Simulation summary

silver indium gallium selenide (Ag₂InGaSe₄) (I-4, No. 82); r2SCAN0 (remark: doubtful: it includes the strain energy of another functional's geometry); ΔE_mix vs. I-42d AgGaSe₂ and I-42d AgInSe₂ 0.534 meV atom⁻¹